Task: estimate the r2SCAN+rVV10 result for an F atom (bonded to 3 Y of the surface) of reacted MoF6 (split into F5Mo (on O and Y) and F (on Y)) on pristine bixbyite-type Y2O3(111) (areal coverage of 0.52 per square nanometer) (remark: other products may be lower).
Answer: shortest bond length F-Y (to the surface) 2.40 Å, longest bond length F-Y (to the surface) 2.54 Å and height above the adsorbate-free surface's top heavy atom 0.1 Å